First-principles data

HISS run on TiAl2 [Pmmn, orthorhombic] finished: density of states within about 0.2 eV of the Fermi level = 0.403 states/eV per atom
HSE06 run on zirconium monotelluride [P-6m2, hexagonal], +2.4% (10-10) biaxial strain (remark: without LO-TO splitting) finished: highest zone-center phonon frequency = 202 cm-1
PET-OMat-S (machine-learned potential) run on Sn5S4Te [R-3m], on the lattice of Pb5S4Te (remark: without LO-TO splitting) finished: highest zone-center phonon frequency = 198 cm-1
r2SCAN run on KRbLi2ZrTe4 [P2] finished: mean electronic relative permittivity = 4.486, long-wavelength refractive index (mean over directions) = 2.118
HSE06 run on InGa2AlSb4 [Amm2], -3% biaxial strain in the (100) plane, other dimensions held finished: calculated smallest direct gap = 0.862 eV, energy relative to the unstrained cell = 23.64 meV/atom, mean in-plane stress, positive in tension = -4.338 GPa
PBEsol+U run on Cu4Hg2SiGeS8 [Pm, monoclinic] (remark: doubtful: it includes the strain energy of another functional's geometry) finished: energy of mixing from Cu2HgSiS4 and Cu2HgGeS4 in the Pmn21 structure = 0.881 meV/atom
MACE-MPA-0 (machine-learned potential) run on SmIr2Ge2 [I4/mmm, tetragonal] finished: elastic constant C44 = 60.32 GPa, Poisson's ratio (Hill average) = 0.290, longitudinal speed of sound in a polycrystal = 4.341 km/s, transverse speed of sound in a polycrystal = 2.361 km/s, elastic Debye temperature = 298.4 K
MS-B86bl run on Ti2GaAl [Fm-3m, cubic] finished: volume = 15.9 Å³/atom